Computed values

polar orthorhombic (Pca21) Hf$_{0.5}$Zr$_{0.5}$O$_{2}$ with Ca on 3.12% of the cation sites and compensating vacancies on 1.56% of the O sites (lattice-matched to the polar phase's (111) plane under 0% biaxial strain, own minimum-energy orientation, cation disorder from a single Zr$_{16}$Hf$_{15}$CaO$_{63}$ SQS) was studied in DFT-LDA (remark: not checked against measurements), where its shortest edge length of the pseudo-cubic unit cell equals 5.007 Å, its middle pseudocubic lattice parameter equals 5.034 Å and its longest cell edge in the pseudocubic setting equals 5.197 Å.
Within DFT (PBEsol), the monoclinic P21/c phase of Hf$_{0.5}$Zr$_{0.5}$O$_{2}$ with 6.25% uncompensated vacancies on the O sublattice (0 GPa, Hf$_{16}$Zr$_{16}$O$_{60}$ quasirandom supercell, single configuration) (remark: not checked against measurements) is found to have a shortest edge length of the pseudo-cubic unit cell of 5.090 Å, a middle pseudocubic lattice parameter of 5.207 Å and a longest cell edge in the pseudocubic setting of 5.228 Å.